Simulation summary

[r²SCAN+rVV10] AlW5Ta6 (#71): formation energy per atom = -0.12 eV/atom
[PBEsol] Hf2SSeTe2 (#25): formation energy per atom = -0.94 eV/atom